First-principles data

With r2SCAN+rVV10, we obtain for TlGaAl2Cl8 (P-3m1) a formation energy relative to the convex hull of 76 meV atom⁻¹, a cohesive energy of the solid of 3.50 eV/atom, a density of 2.52 g/cm3 and a DFT+SOC formation energy of -1.536 eV/atom.

With DFT (r2SCAN), we obtain for HfGaAl2 (I4/mmm) an incompressibility of 116 GPa.